Q: What does r2SCAN+U give for NiFeSiO4 (space group Imma) (remark: the magnetic order is undecided)?
A: The net magnetic moment μ is 0.9 μ_B/atom.